BLYP run on CrGe2Zn2 [Imm2] (remark: doubtful: it relaxed to a cell whose proportions differ from the given one's by over 8%) finished: DOS within ~0.2 eV of E_F = 0.407 states/eV per atom, spin polarisation of the electronic states near the Fermi level = 16.51 %, highest spin magnetic moment among all atomic sites = 3.638 μB